Calculated properties

Q: What does SevenNet-l3i5 (machine-learned potential) give for Y$_6$BS$_5$ [C2/m, No. 12]?
A: The VRH shear modulus G is 42.16 GPa, the aggregate Young's modulus Y (VRH) is 109.0 GPa, the Poisson's ratio (Hill) is 0.293, the speed of sound (longitudinal, polycrystalline) is 5.545 km/s, the isotropic aggregate V$_S$ is 3.000 km/s and the Debye temperature Θ$_D$ from the average sound velocity is 362.4 K.